DFT results

According to DFT-r2SCAN, Co on the Ni site at the (101) twin boundary in MnP-type NiSi (segregant areal density 1.98 nm^-2) (remark: a lower structure may exist; the solute's site lies off the boundary plane) has a shortest Co-Si distance of 2.22 Å, a shortest Co-Ni distance of 2.61 Å, a Bader charge of the Co solute of -0.70 e and an expansion normal to the boundary, relative to the clean one of 0.00 Å.